hybrid DFT (HSE06) run on N on O's site in amorphous In-Ga oxide (In:Ga = 3:1), at an O site originally bonded to Ga at 1.89 Å, Ga at 1.98 Å, In at 2.15 Å, In at 2.45 Å (remark: a learned potential made the glass; not checked against measurements, and a related check on crystals missed; a single hole may be bound too weakly; one site in one model) finished: effective electron correlation energy (U) = -0.79 eV
CCSD(T)//ωB97X-D3(BJ) run on gas-phase negative ion formation via e⁻ + TaF₃ → TaF₂ + F⁻ (remark: not checked against measurements; a ground state's spin is unsure) finished: reaction threshold energy from thermochemistry at 0 K = 3.25 eV
ωB97M-V//ωB97X-D3(BJ) run on gas-phase dissociative electron attachment e⁻ + ZrCl(NMe2)2 → Zr(NMe2)2 + Cl⁻ (remark: not checked against measurements; a ground state's spin is unsure; spin-contaminated) finished: reaction threshold energy from thermochemistry at 0 K = 1.87 eV
DFT (r2SCAN) run on amorphous In₂O₃, In atom (bonded to 4 O and 1 H; to 5 O without the defect; 1.90 Å from the defect) at interstitial H (charge -1; as H on metal; nearest metals In at 1.9 Å, In at 1.9 Å, In at 2.6 Å, In at 2.6 Å and In at 3.8 Å) (remark: not checked against measurements; a learned potential made the glass; usually not the lowest form at this charge; without the cell's charged background, about 0.2 eV higher per unit of positive charge; with the core hole its sign may differ) finished: initial-state In 1s core-level binding energy shift relative to the In average in the defect-free film = 0.00 eV, In 1s BE shift (initial state only, same atom, defective minus pristine) = -0.27 eV
optB88-vdW//rev-vdW-DF2 run on bond scission of adsorbed CH₃C that gives CH₂C* and H* on nickel (111) (remark: not checked against measurements) finished: reaction energy with each species adsorbed separately = 0.28 eV
HSE06 on r2SCAN geometries run on amorphous InGaZnO4, In atom (bonded to 4 O and 1 H; to 4 O without the defect; 1.81 Å from the defect) at an O vacancy holding one H (charge -1; as H on metal; the missing O was bonded to 3 In and 1 Ga; nearest metals In at 1.6 Å, In at 1.8 Å, In at 2.2 Å, Zn at 3.5 Å and Ga at 3.6 Å) (remark: such values missed their lab check, which had only other elements; a learned potential made the glass; metals trap two of the electrons, and in HSE06 such forms are almost never as stable as charge +1) finished: ¹¹⁵In C_Q = -198 MHz
r2SCAN on r2SCAN+rVV10 geometries run on a-GeO₂, reaction Ge-O + HF → Ge-F + H-O of one molecule with one Ge-O bond, mean over 3 typical bonds (remark: the same calculation in r2SCAN+rVV10 missed its lab check on reaction energies; a learned potential made the glass; at some sites the attacked bond doesn't fully break) finished: net reaction energy E_rxn (reference: molecule in vacuum and empty glass matrix, negative values favorable) = -0.04 eV
DFT (r2SCAN) run on scandium trialuminide in Pm3̄m, #221, Mn atom occupying an Al lattice site finished: relaxation volume in a 216-site supercell = 0.6 Å³, nearest defect atom–Al distance = 2.83 Å, Bader charge of the Mn defect atom = -0.37 e, on-site magnetic moment of the Mn point defect, component along the net moment of the supercell = 3.64 μ_B
r2SCAN-D4/SMD//B3LYP-D4 run on the aqueous cleavage of the Si-N bond of Si(NH2)3-NHSi(NH2)3 (a cluster model of silicon nitride) by acid hydrolysis with H3O⁺, 3 further explicit waters, etchant at 1 mol/L, an alternative to the lowest path found, associative path (remark: this method missed its lab check; ωB97M-V's Si-N barriers are far below those from measured etch rates) finished: Gibbs free energy of activation ΔG‡ at 25 °C for the greatest climb from the reactants or any previously reached minimum = 52.1 kJ/mol
r2SCAN+rVV10 run on otherwise clean Si(001)-2×1, reaction C(CH3)3* → H* + CH2C(CH3)2(g) (β-hydride elimination; the group's β H atom goes to a surface Si atom that is two bonds from its site) at the two atoms of one dimer (Si-C(CH3)3 and Si-H), 2.36 nm² cell finished: R(H-Si) in the transition-state geometry, new bond = 1.56 Å, TS bond length of the C–H bond that is cleaved = 1.96 Å, TS bond length of the shorter of the two Si–C bonds that are cleaved = 2.13 Å, R(Si-C) in the transition-state geometry, longer of the two bonds broken = 2.91 Å, lower bound on the imaginary vibrational wavenumber of the transition state = 552 cm⁻¹
PBEsol ΔSCF on r2SCAN+rVV10 geometries run on amorphous HfO₂ with a surface OH density of 6.7 nm⁻², C atom (bonded to H and 3 F) of intact adsorbed CHF3, coverage 0.84 per nm² (remark: not checked against measurements; one small patch, and a learned potential made the glass) finished: C 1s binding energy shift vs. gaseous CHF₃ (reference C bonded to H and 3 F) = -1.87 eV
ωB97M(2)//PBE0-D3(BJ) run on the gas-phase reaction InEt2(hmds) + NH3 → InEt(NH2)(hmds) + C2H6, hmds: bis(trimethylsilyl)amido (remark: not checked against measurements; the barrier from the reactants' complex may be much higher) finished: single-step enthalpy barrier at 298 K from separated reactants = 84.8 kJ/mol
LAK + Boltzmann transport run on Al-terminated CsCl-type NiAl(100) under a thin melt-quenched TaN layer, layer of 44 atoms per nm², mean of 2 samples, 131 Å² surface cell (remark: the same calculation in r2SCAN missed its lab check on pure metals; a learned potential made the layer) finished: surface diffuseness 1 − p (0 = fully specular) = 0.756, surface-scattering contribution to the resistivity–thickness product per surface, thick-film limit = 8.53 μΩ cm nm
HSE06 on r2SCAN geometries run on amorphous indium-gallium oxide (2:1 In:Ga), O atom (bonded to 2 In and 1 Ga; to 3 In and 1 Ga without the defect; 2.87 Å from the defect) at an O vacancy (charge +2; the missing O was bonded to 1 In and 2 Ga; nearest metals Ga at 2.1 Å, In at 2.4 Å, Ga at 2.6 Å, In at 3.3 Å and In at 3.3 Å) (remark: such values missed their lab check; a learned potential made the glass) finished: ¹⁷O quadrupole coupling constant (C_Q) = -3.56 MHz
DFT (r2SCAN) run on amorphous InGaZnO_x (In/Ga/Zn molar ratio 2/1/1), O atom (bonded to 2 In and 2 Zn; 3.31 Å from the defect) at interstitial H (charge +1; as a hydroxyl; nearest metals Zn at 2.6 Å, In at 2.6 Å, In at 2.6 Å, Zn at 3.0 Å and Ga at 3.0 Å) (remark: such values missed their lab check; a learned potential made the glass) finished: ¹⁷O quadrupole coupling constant (C_Q) = 2.56 MHz, electric field gradient asymmetry parameter = 0.28
ωB97M(2) with measured sublimation enthalpies and rev-vdW-DF2's formation energy of the solid run on net ALD reaction Rh(CH₂CHCH₂)₃(g) + 3 AlH(CH₃)₂(g) → RhAl(s) + 3 CH₃CHCH₂(g) + 2 Al(CH₃)₃(g) (remark: the same calculation in ωB97M-V missed its lab check) finished: ΔH_rxn(298 K) = -5.12 eV
LAK on r2SCAN geometries run on amorphous In-Ga-Zn oxide (In:Ga:Zn = 2:2:1), 28 Ga atoms, defect-free, quenched sample 8 (remark: such values missed their lab check; a learned potential made the glass) finished: site-averaged absolute value of C_Q for ⁷¹Ga (all Ga sites) = 15.0 MHz, average absolute ⁷¹Ga NQCC (C_Q) across the 25 sites bonded to 4 O atoms = 15.1 MHz
HISS run on baddeleyite (zirconia), Rh atom occupying a Zr lattice site, net spin 2 μB at charge +1 and 1 μB at charge 0 (remark: such values missed their lab check) finished: vertical emission energy for radiative electron capture at charge state +1 = 3.90 eV, vertical absorption energy for exciting an electron from the defect at charge 0 to the conduction band = 5.81 eV
LAK on r2SCAN geometries run on amorphous InGaZnO_x (In/Ga/Zn molar ratio 1/4/1), Ga atom (bonded to 5 O; to 4 O without the defect; 3.84 Å from the defect) at an O vacancy (charge +2; the missing O was bonded to 3 Ga; nearest metals Ga at 1.8 Å, Ga at 2.1 Å, Ga at 2.3 Å, In at 2.8 Å and Ga at 3.3 Å) (remark: such values missed their lab check; a learned potential made the glass; includes a lasting rearrangement of the glass) finished: ⁷¹Ga quadrupole coupling constant (C_Q) = 19.6 MHz
PBEsol on HSE06 geometries run on sinoite (disilicon dinitride oxide), vacancy–vacancy complex (V_{O}–V_{Si}), charge -3, spin 1/2, about C1 symmetry, nucleus: O with 2 Si at 1.63 Å, 4.28 Å from the atom with the most spin finished: Fermi contact hyperfine coupling a_iso of ¹⁷O = -4.62 MHz, uniaxial hyperfine constant b of the oxygen-17 nucleus (A∥ = a + 2b) = -0.82 MHz, ¹⁷O quadrupole coupling constant = -5.20 MHz, Voronoi atomic spin population ρ = 0.006 electrons
r2SCAN-D4//ωB97X-D3(BJ) run on gas-phase silylation Pt(MeCp)(CH3)3 + SiH4 → Pt(SiH3)(CH3)3 + MeCpH, MeCpH: 1-methylcyclopentadiene (remark: not checked against measurements) finished: H(TS) − H(separated reactants) at 298 K on the singlet (S = 0) surface = 112.4 kJ/mol
DFT (r2SCAN) run on missing O atom near the interface of amorphous SiO₂ with amorphous InGaZnO₄, 0.8 Å into the amorphous InGaZnO4 from interface 1, total charge 0, reaction: among the atoms of the O vacancy + H2, a step that breaks Ga-H, In-O, In-O, In-Si and O-H and forms Ga-H, In-O, In-O and Si-H (remark: one path at one site in one model; a more direct path may be much lower; only H's modes are counted, with one too many at the saddle; not checked against measurements) finished: ZPE correction to Ea,fwd with ordinary hydrogen (protium) = -0.097 eV, ΔZPE of the forward barrier for D = -0.069 eV, zero-point shift of the backward barrier, protium = -0.031 eV, change in reverse barrier height due to zero-point energy, D case = -0.022 eV, ΔE_ZPE (reaction, H) = -0.066 eV, ZPE correction to the reaction energy (D) = -0.047 eV
r2SCAN molecular dynamics run on initially clean W(110) surface with Cl at a coverage of 3.5 × 10¹⁴ cm⁻², recoil ejection of Cl from the surface, kick along the outward normal to the Cl atom, which has 3 Cl-W bonds to the surface and is outermost, 0.85 nm² cell at 0 K, one trajectory after a recoil of 4.479 eV finished: Cl height change z(10.5 fs) − z(0) = 0.50 Å, Cl height change z(23.09 fs) − z(0) = 1.04 Å, Cl height change z(38.09 fs) − z(0) = 1.57 Å, Cl height change z(53.08 fs) − z(0) = 2.01 Å, Cl height change z(74.73 fs) − z(0) = 2.54 Å, Cl height change z(100.21 fs) − z(0) = 3.07 Å
ωB97M-V/SMD//B3LYP-D4 with no outer waters run on [Ce(H₂PO₄)(H₂O)₈]³⁺ dissolved in water, tricapped trigonal prismatic, singlet, ligand bound by 1 phosphoryl O, protonated at phosphoryl O ×2; ligand, in any protonation state: phosphate finished: IAO partial charge of Ce = 1.50 e, IAO charge on the H₂PO₄ ligand = -0.34 e, IAO group charge averaged over the water ligands = 0.23 e, partial charge on the most positive H atom from intrinsic atomic orbital analysis = 0.448 e
DFT (PBEsol) run on Ti at the coincidence interface of Mo(110) with Si-terminated 3C-SiC(111), one solute atom per 0.84 nm², matched at 6:5 surface cells, rotated by 19.5°, SiC strained by 2.3% and 0.2% (remark: the same calculation in r2SCAN missed its lab check; an idealized interface, with no sites tried inside the SiC) finished: ΔW_sep per solute atom (Rice-Wang), solute on the Mo fracture surface, negative for embrittlement = -0.03 eV
ωB97M-V//PBE0-D3(BJ) run on gas-phase reaction MoOI3 → MoI3 + O (remark: not checked against measurements) finished: heat of reaction, ΔH, at 298 K = 575.8 kJ/mol
transition-state theory on PBE0-D3(BJ) run on gas-phase reaction Ti(OMe)3(OEt) → Ti(OH)(OMe)3 + C2H4 (remark: not checked against measurements) finished: log10[k∞(200 °C)/s⁻¹] = -15.5, log10[k∞(300 °C)/s⁻¹] = -10.3, log10[k∞(400 °C)/s⁻¹] = -6.7
HSE06//r2SCAN+rVV10 run on diamond(111), with one H on each top C atom (remark: a thin slab's edges, which may be those of its other face) finished: E_VBM vs. vacuum level = -4.24 eV
ωB97X-D3(BJ) run on gaseous RhCp(C2H4)2⁺, doublet, cation of: (cyclopentadienyl)bis(ethylene)rhodium finished: zero-point vibrational energy = 5.304 eV
r2SCAN+rVV10 with PBEsol's Born charges and ε∞ run on perovskite SrHfO₃ with 1 Al and 1 Nb both substituting for Hf per 8 formula units, lowest arrangement found, stress-free, space group P-1, pseudocubic axes a ≤ b ≤ c, single domain at 0 K and fixed strain (remark: this method missed its lab check) finished: mean zero-frequency dielectric permittivity ε(0) = 35.7, a-axis static dielectric constant = 33.6, static permittivity εb = 35.5, static εr along c = 38.1
r2SCAN with HSE06 band edges run on 4H-silicon carbide, Re atom occupying a C lattice site, on the 2a site with 4 Si neighbours at a mean 1.89 Å, in the growth that favours it most, with chemical potentials relative to the elements of -0.12 eV for Re and 0 eV for C (remark: not converged with the cell's size; an unsure finite-size correction; not checked against measurements) finished: ΔEf(q = +3) with the Fermi energy at the VBM = 4.93 eV
r2SCAN+rVV10 run on strontium and tin co-doped zinc blende AlN, 4.17 at.% Sr and 4.17 at.% Sn on the cation sublattice, stress-free, one quasi-random Al44Sr2Sn2N48 cell (remark: the same calculation in HSE06 missed its lab check) finished: computed energy gap (counting any defect levels) = 2.21 eV